DFT results

| Compound | Case | Theory | Remark | Result |
|---|---|---|---|---|
| reaction MoO2I2(g) + 4 CH3OH(g) → Mo(s) + 4 HCHO(g) + 2 H2(g) + I2(g) + 2 H2O(g) | - | ωB97M-V with measured sublimation enthalpies | this method missed its lab check | reaction enthalpy at 298 K 2.98 eV |
| clean W(110) surface | band of the antisymmetric N-C stretch of CH3 bonded to N (mixed with the rock of CH3 bonded to N; the higher in wavenumber of 2 such; one mode per cell) at the reacting site after the step SiMe3(NMe2) → SiMe3* + NMe2*, simulation cell of 1.1 nm² | DFT (PBEsol) | such values missed their lab check in r2SCAN+rVV10; the product may have lower forms | ω_harm 1093 cm^-1 |